RPBE//rev-vdW-DF2 predicts that acac(ads) + HCOOH(ads) → Hacac(ads) + HCOO(ads) on Rh(100) (Hacac: acetylacetone (enol), acac: acetylacetonate) (remark: not checked against measurements) has a reaction energy at infinite separation of the adsorbed species of -0.49 eV. r2SCAN on HSE06 geometries predicts that a cadmium-for-gallium substitution next to a calcium-for-gallium substitution in gallium mononitride (charge +1, spin 3/2, about C1 symmetry, nucleus: N with 2 Ga at 1.91 Å, 1 Cd at 2.16 Å and 1 Ca at 2.25 Å, 3.83 Å from the atom with the most spin) (remark: a state with opposed spins is lower; the ground state is unsure) has a CQ(¹⁴N) of 3.41 MHz and a Voronoi spin population of the atom of 0.624 electrons. r2SCAN+rVV10 gives a surface O atom (bonded to H and 2 Hf; donating an H bond to O; level with the adsorbate-free surface's top heavy atom) beside reacted iPrOH (split into C3H7O (on Hf) and H (on O)) on clean monoclinic HfO₂(001) slab (θ = 0.95 nm⁻²) (remark: the surface is metastable, as it has a lower form; other products may be lower) an O–H bond length of 0.98 Å, a shortest O–Hf bond length of 2.07 Å, a max. O-Hf bond distance of 2.19 Å and a d(H···O) of the donated H-bond of 1.88 Å. HSE predicts that a tungsten-for-hafnium substitution next to a lanthanum-for-hafnium substitution in ordered Hf₀.₅Zr₀.₅O₂ (Pc) (polar orthorhombic phase, Hf and Zr in alternate (001) planes, charge -1, spin 1, about C1 symmetry, nucleus: Hf with 7 O at 2.04 to 2.24 Å, 3.46 Å from the atom with the most spin) (remark: hardly checked against measurements for such a metal; the isotropic part lacks core polarization) has a hafnium-177 hyperfine interaction tensor eigenvalue closest to zero of 6.43 MHz, a ¹⁷⁷Hf principal hyperfine coupling constant (middle by magnitude) of 6.85 MHz and a ¹⁷⁷Hf principal hyperfine coupling constant (largest in magnitude) of 7.54 MHz.